Calculated properties

compound	system	theory	remark	result
antipolar orthorhombic (Pbca) HfO2 with La on 6.25% of the cation sites, compensating vacancies on 1.56% of the O sites and uncompensated vacancies on 1.56% of the O sites	stress-free, one quasi-random Hf30La2O62 cell	HSE06 on r²SCAN+rVV10 geometries	not checked against measurements	calculated band gap (counting any defect levels) 1.20 eV
rutile titanium(IV) oxide	complex formed by the O vacancy and a substitutional F impurity at the O site (VO–FO), charge +3, atom: F with 3 Ti at 2.07 to 2.17 Å and 3 O at 2.59 to 2.65 Å, part of the defect	HSE06 ΔSCF on r²SCAN geometries	such values missed their lab check, which had only other elements	F 1s core-level shift with respect to F_O in the +1 charge state 0.13 eV
amorphous oxide with a metal composition of In:Ga:Zn = 1:3:6	O atom (bonded to 1 In and 2 Ga; 2.00 Å from the defect) at interstitial H (charge +1; as a hydroxyl; nearest metals Zn at 2.3 Å, Ga at 2.5 Å, Ga at 2.6 Å, Zn at 2.7 Å and Ga at 3.1 Å)	HSE06 on r²SCAN geometries	such values missed their lab check; a learned potential made the glass	¹⁷O quadrupolar coupling constant C_Q 4.24 MHz
COH* → OH* + C* on the (101) facet of θ-CuAl2, Al/Cu-terminated	-	harmonic transition-state theory on RPBE//rev-vdW-DF2	the surface itself rearranges; a lower minimum than the products' lies just after the saddle	log10 kb (s⁻¹ per site, unit coverages) at 300 °C -3.2
reaction TaH2(NH2)Cp2* → TaH2Cp2* + NH2* on N-terminated ε-TaN(10-11)	-	harmonic transition-state theory on optB88-vdW//rev-vdW-DF2	the same calculation in rev-vdW-DF2 missed its lab check on barriers; the barrier may be too low, as DFT didn't follow the whole path	base-10 logarithm of the forward reaction rate constant in s⁻¹ at 200 °C 2.8; base-10 logarithm of the forward reaction rate constant in s⁻¹ at 300 °C 4.7; base-10 logarithm of the forward reaction rate constant in s⁻¹ at 400 °C 6.1
a-In-Zn-O (cation ratio In:Zn = 1:5)	O atom (neighbours Zn at 1.93 Å (which has 3 O), Zn at 1.94 Å (4 O), Zn at 2.01 Å (4 O), Zn at 2.13 Å (4 O); 1.95 Å from the defect) at an O vacancy (charge +2; the missing O was bonded to 4 Zn; nearest metals Zn at 2.1 Å, Zn at 2.4 Å, Zn at 2.5 Å, Zn at 3.1 Å and Zn at 3.2 Å)	LAK with a full core hole on r²SCAN geometries	such values missed their lab check; a learned potential made the glass; includes a lasting rearrangement of the glass	chemical shift of the O K absorption edge onset vs. the same atom with the defect absent 0.24 eV; shift of the intensity-weighted mean energy of the O K-edge absorption vs. the same atom with the defect absent -0.40 eV
(101) face of α-cristobalite (SiO2) bearing 4.9 single silanols (≡Si–OH) per square nanometre	reaction O-Sn(NMe2)2(OH)* + H2O → O-Sn(NMe2)(OH)2* + HNMe2 (co-reactant's ligand exchange; following O-H* + Sn(NMe2)4 → O-Sn(NMe2)3* + HNMe2 and then O-Sn(NMe2)3* + H2O → O-Sn(NMe2)2(OH)* + HNMe2; the grafted Sn is bonded to one O of the surface), 1.63 nm² supercell	rev-vdW-DF2//r²SCAN+rVV10	r2SCAN+rVV10 missed its lab check on barriers	reaction barrier with respect to the adsorbed initial state 0.37 eV; transition-state energy relative to the separated reactants -0.42 eV; Ea,rev (from adsorbed products) 0.85 eV; overall Ea (max. rise from any state to a later state, incl. desorption) 1.12 eV
amorphous oxide with a metal composition of In:Ga:Zn = 2:3:1	O atom (neighbours Ga at 1.82 Å (which has 4 O), Ga at 1.86 Å (4 O), Zn at 1.91 Å (3 O); 3.62 Å from the defect) at an O vacancy (charge 0; the missing O was bonded to 2 Ga and 1 Zn; nearest metals Ga at 0.9 Å, Ga at 2.0 Å, Zn at 2.2 Å, Zn at 2.9 Å and Ga at 3.2 Å), convolved with a 1 eV broadening function, energies calibrated on the observed peak of ZnO	r²SCAN with half a core hole	not checked against measurements; a learned potential made the glass; includes a lasting rearrangement of the glass	maximum cross section σ_max of the sole O K-edge absorption peak 1.33 Mb
HBr adsorbed on InP(100)-(2×2), ending in P dimers with one H each	coverage 0.72 per nm², intact	r²SCAN+rVV10	not checked against measurements; at best metastable, as a reacted form is lower in r2SCAN+rVV10	adsorbate binding energy Eb (more negative = stronger binding) -0.48 eV
initially clean Ru(10-10) after adsorption of 6.5 N atoms per nm²	0.92 nm² surface cell	r²SCAN+rVV10	r2SCAN+rVV10's magnetism here may be an artefact; this method missed its lab check on level shifts	electron work function 5.66 eV; change in surface work function compared with the surface before modification 0.80 eV
monolayer of MoS2, then modified (S replaced by 2 O: 2.9 per nm²)	recoil ejection of SO2 from the surface, kick along the outward normal to the group SO2 as a whole with ligands that it shared with its neighbours, which has 1 S-O and 1 O-Mo bonds to the surface and whose S lies 0.87 Å below the highest atom, 1.40 nm² cell at 0 K	r2SCAN	-	average Bader charge on the bonded O neighbours prior to recoil -1.08 e
bare Ta(110)	C atom (bonded to 3 H and Si, and to Ta of the surface) of intact adsorbed SiMe3(NHSiMe3), coverage 0.81 per nm²	PBEsol ΔSCF on r²SCAN+rVV10 geometries	its lab check passed, but had no case like this	C 1s binding energy (referenced to the Fermi level, calibrated to one measured line) 284.08 eV
amorphous Ga2O3	O atom (neighbours Ga at 1.86 Å (which has 5 O), Ga at 1.86 Å (4 O), Ga at 1.89 Å (5 O)), defect-free, quenched sample 8	r2SCAN	not checked against measurements; a learned potential made the glass	initial-state O 1s core-level shift (CLS) from the mean O binding energy in the defect-free film -0.28 eV
SiH3CH3* splitting into CH3* and SiH3* on the (112) facet of tetragonal MoSi2, Si-terminated, with 4.0 N(CH3)2 per nm² preadsorbed	surface cell area 1.24 nm²	rev-vdW-DF2	not checked against measurements; an adsorbed state may be short-lived	surface reaction energy ΔE, each adsorbate in its own cell -0.19 eV
surface reaction Si2Cl6* → SiCl2SiCl3* + Cl* on the silicon-terminated (111) face of C54-phase TiSi2 at an initial C6H6 coverage of 1.7 per nm²	surface cell area 1.82 nm²	harmonic transition-state theory on r²SCAN+rVV10//rev-vdW-DF2	the same calculation in rev-vdW-DF2 missed its lab check on clean surfaces' barriers; may be too fast, as any rise to the separated fragments isn't counted	base-10 logarithm of the forward reaction rate constant in s⁻¹ at 200 °C 8.0; base-10 logarithm of the forward reaction rate constant in s⁻¹ at 300 °C 8.8; base-10 logarithm of the forward reaction rate constant in s⁻¹ at 400 °C 9.3; log10 of the reactive sticking probability at 300 °C, assuming no blocking by the layer -2.8
a-Ga-Zn-O (cation ratio Ga:Zn = 1:1)	Zn atom (bonded to 4 O; 3.48 Å from the defect) at an O vacancy with one H 2.8 Å away (charge -1; as H on metal; the missing O was bonded to 2 Ga and 1 Zn; the metals nearest to the vacant site are Ga at 1.5 Å, Zn at 1.9 Å, Ga at 2.1 Å, Zn at 3.3 Å and Ga at 3.4 Å)	r2SCAN	not checked against measurements; a learned potential made the glass; metals trap two of the electrons; without the cell's charged background, about 0.2 eV higher per unit of positive charge; with the core hole its sign may differ	initial-state Zn 1s core-level shift (CLS) from the mean Zn binding energy in the defect-free film -0.19 eV; initial-state chemical shift of the Zn 1s XPS binding energy from the same atom's defect-free value 0.15 eV